First-principles data

Task: estimate the r2SCAN+rVV10 with HSE06 band edges result for cubic Rb3AuO(110) deposited on orthorhombic Bi2Al4O9(010).
Answer: valence band discontinuity ΔEv (positive if higher in Rb3AuO) 2.53 eV and conduction band discontinuity ΔEc (positive if higher in Rb3AuO) -0.35 eV

Q: What does r2SCAN+rVV10 with HSE06 band edges give for monoclinic ZrMo2O8(001) deposited on rhombohedral Ba2NF(10-14)?
A: The valence band discontinuity ΔEv (positive if higher in ZrMo2O8) is -3.28 eV and the conduction band discontinuity ΔEc (positive if higher in ZrMo2O8) is -0.79 eV.

Task: estimate the r2SCAN+rVV10 with HSE06 band edges result for Fm-3m CaO(100) on I4122 CdAs2(100).
Answer: valence band discontinuity ΔEv (positive if higher in CaO) -2.23 eV and conduction band discontinuity ΔEc (positive if higher in CaO) 2.18 eV

Q: What does r2SCAN+rVV10 with HSE06 band edges give for P-3m1 La2O3(0001) on R-3m RbLaSe2(0001)?
A: The valence band discontinuity ΔEv (positive if higher in La2O3) is -3.73 eV and the conduction band discontinuity ΔEc (positive if higher in La2O3) is -1.32 eV.

Task: estimate the r2SCAN+rVV10 with HSE06 band edges result for cubic ZnGa2O4(110) deposited on cubic GaAs(110).
Answer: valence band discontinuity ΔEv (positive if higher in ZnGa2O4) -3.28 eV and conduction band discontinuity ΔEc (positive if higher in ZnGa2O4) -0.16 eV

Task: estimate the r2SCAN+rVV10 with HSE06 band edges result for trigonal CaIr2P2(0001) deposited on cubic BP(111)B.
Answer: valence band discontinuity ΔEv (positive if higher in CaIr2P2) 0.68 eV and conduction band discontinuity ΔEc (positive if higher in CaIr2P2) -0.60 eV

Task: estimate the r2SCAN+rVV10 with HSE06 band edges result for orthorhombic BaTiO3(010) deposited on cubic InSb(110).
Answer: valence band discontinuity ΔEv (positive if higher in BaTiO3) -3.10 eV and conduction band discontinuity ΔEc (positive if higher in BaTiO3) 0.33 eV

Q: What does r2SCAN+rVV10 with dielectric-dependent hybrid r2SCAN band edges give for I-42d CuInSe2(110) on F-43m CuBr(110) (remark: not checked against measurements)?
A: The valence band discontinuity ΔEv (positive if higher in CuInSe2) is 0.53 eV and the conduction band discontinuity ΔEc (positive if higher in CuInSe2) is -1.37 eV.

Q: What does r2SCAN+rVV10 with HSE06 band edges give for trigonal CaZn2P2(0001) deposited on trigonal HfS2(0001)?
A: The valence band discontinuity ΔEv (positive if higher in CaZn2P2) is 1.51 eV and the conduction band discontinuity ΔEc (positive if higher in CaZn2P2) is 1.16 eV.

Task: estimate the r2SCAN+rVV10 result for tetragonal Ga2AsP(112) [zincblende (110)] deposited on tetragonal AlGaAs2(100) [zincblende (110)], fit 4 (remark: not checked against measurements).
Answer: valence band discontinuity ΔEv (positive if higher in Ga2AsP) 0.07 eV and conduction band discontinuity ΔEc (positive if higher in Ga2AsP) 0.09 eV

Q: What does r2SCAN+rVV10 with HSE06 band edges give for cubic LaN(100) deposited on orthorhombic Ta3N5(110)?
A: The valence band discontinuity ΔEv (positive if higher in LaN) is 0.28 eV and the conduction band discontinuity ΔEc (positive if higher in LaN) is -1.32 eV.

Q: What does r2SCAN+rVV10 with HSE06 band edges give for cubic PbSe(100) deposited on cubic MgO(100)?
A: The valence band discontinuity ΔEv (positive if higher in PbSe) is 1.88 eV.